First-principles data

## silicon-I, Tc at a substitutional site, charge +1, spin 1, about Td symmetry, nucleus: Si with 3 Si at 2.36 Å and 1 Tc at 2.42 Å, 2.42 Å from the atom with the most spin, mean of 4 alike
DD-PBE0 on HSE06 geometries results
remark: not fully relaxed
local spin population from Voronoi analysis: -0.006 electrons